[DFT (PBE)] cubic Ga3 N4 Ti1 (space group Pm-3m): lattice constant a = 4.304 Å
[DFT (PBE)] tetragonal Hf1 O8 Si2 Zr1 (space group I-4m2), neutral vacant Si site (Vac_Si) (site 1 of 2), 36-atom supercell: net spin moment of the cell = 3.999 μB, largest spin moment on one atom = 0.695 μB
[rSCAN] La (lanthanum), (0001) film, ≈9 Å thick, La → Ca substitution at the outermost La sites: work function = 3.0 eV
[DFT (PBE)] MgGeO3 (space group R32), neutral Ge vacancy, 40-atom cell: net spin moment of the cell = 4 μB, largest spin moment on one atom = 0.625 μB
[PET-OMat-S (machine-learned potential)] monoclinic Al3 B1 Ga1 In1 N6 (space group Cm) (remark: doubtful: the cells may differ in a second way, such as a distortion that only some of them made, so their differences needn't come from the stated change): formation energy = -0.8 eV per atom
[DFT (PBEsol)] orthorhombic Al2 Cu1 (space group Immm): lattice constant a = 2.765 Å, lattice constant b = 3.742 Å, lattice constant c = 8.279 Å, density = 4.556 g/cm³, mean distance to the nearest neighbour = 2.673 Å, shortest distance between two atoms = 2.668 Å [measured: Al2 Cu1 (θ, I4/mcm): density = 4.36 g/cm³]
[PET-OMAD-S (machine-learned potential)] ZrSnSe4 (space group P2/m), sheet, 1 layer (remark: doubtful: it includes the strain energy of another functional's geometry): formation energy = -0.8 eV per atom
[TPSS] trigonal Hf2 Se3 Te1 (space group P3m1): density of states within about 0.4 eV of the Fermi level = 0.168 states/eV per atom
[DFT (PBE)] tetragonal CoGa2O4 (cobalt gallate) (space group I41/amd): lattice constant a = 5.975 Å, lattice constant c = 8.444 Å
[HSE06 hybrid DFT] beta-quartz-type beryllium fluoride, (10-11) surface, 13.3 Å thin film: electron affinity = 2.2 eV
[revPBE+D3] rhombohedral In2S3 (indium(III) sulfide) (space group R-3m), sheet, N = 2 layers: electron affinity = 5.6 eV
[DFT (PBEsol)] Ga3As2Sb (space group I-4m2), (100) surface, 4.1 Å film (remark: doubtful): distance between the film's outermost nuclei = 3.802 Å
[SevenNet-l3i5 (machine-learned potential)] LiNbO2 (space group P63/mmc), (11-20) surface, 5.8 Å film: surface energy = 1.8 J/m²
[DFT (PBEsol)] monoclinic Ge1 In2 O7 Si1 (space group Cm), neutral vacant In site (Vac_In), 33-atom supercell: mean outward shift of the defect site's first shell of neighbours = 0.322 Å, largest shift of a host atom = 0.656 Å
[r2SCAN+rVV10] rhombohedral Al10 Mo1 Nb1 (space group R-3), Mo-site Ta (Ta_Mo), sublattice concentration 1/4: substitution energy = 0.3 eV
[DFT (PBEsol)] hexagonal hafnium diboride, B-site C (C_B), sublattice concentration 1/16: substitution energy = 2.1 eV
[r2SCAN meta-GGA] orthorhombic Ge2 Ni1 Pt1 (space group Pmn21), (100) surface, 5.4 Å thin film: work function = 4.7 eV
[PBE+D3(BJ)] monoclinic Mo1 S5 Te1 W2 (space group Cm), sheet, N = 2 layers: cleavage energy = 0.6 J/m²
[r2SCAN meta-GGA] rhombohedral Al1 In1 O3 (space group R3m): formation energy = -2.6 eV per atom
[PBE0@PBE] rhombohedral Al2 C1 S1 (space group R3m), (11-20) surface, 5.2 Å thin film (remark: doubtful: the step to a band edge, which was taken from another method's bands, may not hold here): electron affinity = 3.8 eV
[DFT (PBEsol)] orthorhombic SeO3 (selenium trioxide) (space group Pnma) (remark: doubtful: it includes the strain energy of another functional's geometry): formation energy = -0.2 eV per atom [measured: SeO3 (P-421c): formation enthalpy = -39.9 kcal/mol (298 K)]
[DFT (PBEsol)] monoclinic Al2 Hf5 N2 Zr1 (space group Cm), neutral Zr on the Hf site (Zr_Hf) (site 3 of 5), 30-atom supercell: mean outward shift of the defect site's first shell of neighbours = 0.022 Å, largest shift of a host atom = 0.022 Å
[r2SCAN meta-GGA] β-molybdenum disilicide, (0001) surface, 6.6 Å thin film: surface energy = 2.1 J/m²
[DFT (PBEsol)] monoclinic Mg2 O5 Zn3 (space group Cm), Zn-site Li (Li_Zn) (site 3 of 3), sublattice concentration 1/9 (remark: doubtful: it relaxed to a cell whose proportions differ from the given one's by over 8%): substitution energy = 0.7 eV